## Si5C (space group #44), neutral Si vacancy (next to 1 C), 30-atom cell
GFN1-xTB (tight binding) results
electronic DOS in a window of about ±0.4 eV centered on the Fermi energy: 0.244 states/eV per atom

## SnGeSi (space group #156)
TPSS results
electronic DOS in a window of about ±0.4 eV centered on the Fermi energy: 0.075 states/eV per atom

## Ti2NbTa2C5 (space group #160)
r2SCAN meta-GGA results
electronic DOS in a window of about ±0.4 eV centered on the Fermi energy: 0.287 states/eV per atom

## Nb2CN (space group #166), neutral C interstitial, 28-atom cell
DFT-LDA results
electronic DOS in a window of about ±0.4 eV centered on the Fermi energy: 0.336 states/eV per atom

## Mo2CrN3 (space group P-6m2), neutral Mo vacancy, 24-atom cell
DFT (PBEsol) results
electronic DOS in a window of about ±0.4 eV centered on the Fermi energy: 0.583 states/eV per atom

## Ba2NbRuO6 (space group Fm-3m)
r2SCAN meta-GGA results
remark: doubtful
electronic DOS in a window of about ±0.4 eV centered on the Fermi energy: 0.271 states/eV per atom
spin polarisation in the vicinity of the Fermi level: -89.77 %

## CrTi5ZrN7 (space group #107), Fe incorporated on the Ti sublattice (site 5 of 5), 10% Fe
DFT (PBEsol) results
electronic DOS in a window of about ±0.4 eV centered on the Fermi energy: 0.462 states/eV per atom
spin polarisation in the vicinity of the Fermi level: -8.03 %
total spin magnetic moment of the cell: 5.209 Bohr magnetons
highest spin magnetic moment among all atomic sites: 1.851 Bohr magnetons

## Zr3Cu4Si2 (space group #157), neutral Si interstitial, 27-atom cell
DFT (PBEsol) results
electronic DOS in a window of about ±0.4 eV centered on the Fermi energy: 0.403 states/eV per atom

## cubic Ti2C
DFT-LDA results
electronic DOS in a window of about ±0.4 eV centered on the Fermi energy: 0.524 states/eV per atom

## NiCu2 (space group #71), neutral C interstitial, 27-atom cell
r2SCAN meta-GGA results
remark: doubtful
electronic DOS in a window of about ±0.4 eV centered on the Fermi energy: 0.666 states/eV per atom

## RuO2 (space group #136), neutral Ru vacancy, 24-atom cell
DFT (PBE) results
electronic DOS in a window of about ±0.4 eV centered on the Fermi energy: 0.537 states/eV per atom

## TiN (space group #139), F incorporated on the N sublattice, under +0.75% of biaxial strain in the (001) plane, 1 in 16
DFT (PBEsol) results
electronic DOS in a window of about ±0.4 eV centered on the Fermi energy: 0.407 states/eV per atom

## HfTiS2Se2 (space group #6)
rev-vdW-DF2 results
remark: doubtful: the average over energy may be far from the value at the Fermi level itself, and can even change the other way
electronic DOS in a window of about ±0.4 eV centered on the Fermi energy: 0.190 states/eV per atom

## GdYSb2 (space group #166), Ca incorporated on the Gd sublattice, 1 in 7
DFT (PBE) results
electronic DOS in a window of about ±0.4 eV centered on the Fermi energy: 0.314 states/eV per atom
spin polarisation in the vicinity of the Fermi level: -28.64 %
total spin magnetic moment of the cell: 41.75 Bohr magnetons
highest spin magnetic moment among all atomic sites: 6.951 Bohr magnetons

## MoVTe4 (space group #187)
rev-vdW-DF2 results
electronic DOS in a window of about ±0.4 eV centered on the Fermi energy: 0.365 states/eV per atom
spin polarisation in the vicinity of the Fermi level: -17.34 %
highest spin magnetic moment among all atomic sites: 0.843 Bohr magnetons

## C15 CaNi2 (space group #227)
RPBE results
electronic DOS in a window of about ±0.4 eV centered on the Fermi energy: 0.793 states/eV per atom

## cubic ReO3 (space group #221), W incorporated on the Re sublattice, 1 in 8
r2SCAN meta-GGA results
electronic DOS in a window of about ±0.4 eV centered on the Fermi energy: 0.239 states/eV per atom

## Hf5Al2C3 (space group #166), Ta incorporated on the Hf sublattice (site 1 of 3), 20% Ta
revPBE results
electronic DOS in a window of about ±0.4 eV centered on the Fermi energy: 0.308 states/eV per atom

## SnSi5Ge5C (space group #6), In incorporated on the Si sublattice (site 1 of 5), 1 in 10
DFT (PBE) results
electronic DOS in a window of about ±0.4 eV centered on the Fermi energy: 0.121 states/eV per atom

## LiFeP (space group #129), As incorporated on the P sublattice, 1 in 8
rev-vdW-DF2 results
electronic DOS in a window of about ±0.4 eV centered on the Fermi energy: 0.522 states/eV per atom

## Y3Si2F (space group #115)
DFT (PBE) results
electronic DOS in a window of about ±0.4 eV centered on the Fermi energy: 0.660 states/eV per atom

## Ba2NaOsO6 (space group #225), neutral Ba vacancy, 30-atom cell
DFT (PBE) results
remark: doubtful
electronic DOS in a window of about ±0.4 eV centered on the Fermi energy: 0.194 states/eV per atom

## Ge2SbGaTe5 (space group P3m1), neutral Te-on-Ga antisite, 36-atom cell
DFT-LDA results
electronic DOS in a window of about ±0.4 eV centered on the Fermi energy: 0.310 states/eV per atom

## MgRuSn4 (space group #140), neutral Ru vacancy, 24-atom cell
DFT (PBEsol) results
remark: doubtful
electronic DOS in a window of about ±0.4 eV centered on the Fermi energy: 0.349 states/eV per atom

## HfMoN2 (space group #187), vanadium incorporated on the Mo sublattice, 25% V
DFT (PBE) results
electronic DOS in a window of about ±0.4 eV centered on the Fermi energy: 0.538 states/eV per atom

## VMo3N4 (space group P63/mmc)
r2SCAN meta-GGA results
electronic DOS in a window of about ±0.4 eV centered on the Fermi energy: 0.466 states/eV per atom

## SnPt2Se6 (space group #164)
optB88-vdW results
electronic DOS in a window of about ±0.4 eV centered on the Fermi energy: 0.150 states/eV per atom

## Al2Cu (space group #164), neutral O interstitial, 27-atom cell
DFT-LDA results
electronic DOS in a window of about ±0.4 eV centered on the Fermi energy: 0.270 states/eV per atom

## Mn2Fe3Pt3Ni4 (space group #6)
DFT (PBEsol) results
electronic DOS in a window of about ±0.4 eV centered on the Fermi energy: 1.198 states/eV per atom
spin polarisation in the vicinity of the Fermi level: -5.52 %
highest spin magnetic moment among all atomic sites: 3.115 Bohr magnetons
ΔE_mix vs. Pm Fe5Pt3Ni4 and Pm Mn5Pt3Ni4: -7.004 meV atom⁻¹

## ordered Sn0.5Ge0.5 (space group #156), In incorporated on the Sn sublattice (site 2 of 3), 1 in 12
DFT (PBEsol) results
electronic DOS in a window of about ±0.4 eV centered on the Fermi energy: 0.158 states/eV per atom

## LiCuZr4S8 (space group #119), neutral S vacancy (next to 1 Cu and 3 Zr), 28-atom cell
RPBE results
remark: doubtful: the average over energy may be far from the value at the Fermi level itself, and can even change the other way
electronic DOS in a window of about ±0.4 eV centered on the Fermi energy: 0.439 states/eV per atom

## ordered W0.25Mo0.75N (space group #187)
RPBE results
electronic DOS in a window of about ±0.4 eV centered on the Fermi energy: 0.425 states/eV per atom